Computed values

formula	case	method	remark	result
amorphous SiO2 with a surface OH density of 4.1 nm⁻²	reaction O-H* + O-SnMe3* → (O)2SnMe2* + CH4 (later ligand exchange; following O-H* + SnMe4 → O-SnMe3* + CH4; the grafted Sn is bonded to one O of the surface), 1.45 nm² supercell	r2SCAN+rVV10	one patch of a glass that a learned potential made	top of the slab's occupied states referenced to vacuum before the step -7.11 eV; lowest unoccupied energy level of the starting slab with respect to vacuum -1.56 eV; outward dipole moment of the cell at the transition state relative to the unreacted surface 0.07 e Å
Ta-doped β-Ga2O3 (C2/m, 2.5% of Ga sites substituted, 9.5×10²⁰ cm⁻³)	periodically repeated neutral dopants, site with 6 O neighbors and point symmetry m, r2SCAN lattice constants of the pristine host, no SOC	r²SCAN	the same calculation in HSE06 missed its lab check	Burstein–Moss shift of the undoped host at the same electron concentration in the rigid-band approximation 1.048 eV; optical effective mass of the undoped host in the rigid-band approximation at the same electron concentration 0.426 m0; unscreened intraband plasma energy ħω_p of the dopant-free host with the Fermi level rigidly shifted to the same electron density 1.76 eV
threefold-coordinated Ge atom with one dangling bond and three Ge neighbours, near the interface between SiO2 and Ge(001)	1.1 Å into the Ge from interface 2, total charge 0, reaction: Ge• + HF → Ge-F + H	HSE	one path at one site in one model; a route with other bond changes is lower; not checked against measurements	energy of the transition state with respect to the neutral dangling bond plus free HF 2.05 eV
reaction Ru(tmm)(CO)3* → Ru(CH2C(CH)CH2)(CO)3* + H* on Ru(10-15) precovered with 2.4 tmm per nm²	1.69 nm² cell, tmm: trimethylenemethane	RPBE//rev-vdW-DF2	the barrier may be far too high, as the path may not begin at the reactant's lowest pose	energy of the activated complex relative to the reactant in the gas phase 1.84 eV; coverage-induced shift of the transition-state energy from its clean-surface value, both relative to the gas phase 3.24 eV
interstitial H in amorphous InGaZnO4	168-atom sample no. 8	HISS + transition-state theory with r2SCAN prefactors	a learned potential made the glass; the activation energy is too high, to judge by measurements; corrected for the glass's own relaxation	defect diffusivity at 100 °C in charge state +1, as log10(D in cm²/s) -19.9; defect diffusivity at 200 °C in charge state +1, as log10(D in cm²/s) -16.1; defect diffusivity at 300 °C in charge state +1, as log10(D in cm²/s) -13.6; defect diffusivity at 400 °C in charge state +1, as log10(D in cm²/s) -11.9
amorphous In-Zn-O with In:Zn = 5:1	In atom (bonded to 5 O; to 6 O without the defect; 2.50 Å from the defect) at interstitial H (charge -1; as a hydroxyl; nearest metals In at 2.5 Å, In at 2.5 Å, In at 2.6 Å, In at 2.9 Å and In at 2.9 Å)	r²SCAN	not checked against measurements; a learned potential made the glass; the structure isn't a minimum in HSE06; it may ionize in a larger cell; metals trap two of the electrons, and in HSE06 such forms are almost never as stable as charge +1; includes a lasting rearrangement of the glass; without the cell's charged background, about 0.2 eV higher per unit of positive charge; with the core hole its sign may differ	initial-state contribution to the In 1s binding energy shift from the average over In atoms in the defect-free film -0.15 eV; initial-state ΔBE(In 1s) vs. the same atom without the defect -0.02 eV
amorphous Ga-Zn-O with Ga:Zn = 1:2	Ga atom (bonded to 4 O at 1.83 to 1.92 Å), quenched, defect-free, sample ID 7	HSE06 on r2SCAN geometries	such values missed their lab check; a learned potential made the glass	⁷¹Ga QCC (C_Q) 16.8 MHz
the aqueous cleavage of the Ge-Si bond of Ge(SiH3)3-SiH3 (a cluster model of SiGe) by OH⁻ with N(CH3)4⁺	3 further explicit waters, etchant at 1 mol/L, its parts already together, direct path with no adduct	ωB97M-V/SMD//B3LYP-D4	this method missed its lab check; in ωB97M-V/SMD it lies below a neighboring minimum, so is no barrier from that side	Gibbs energy at 25 °C of transition state 1 (Ge–O formation with Ge–Si scission) with respect to the infinitely separated reactants 110.2 kJ/mol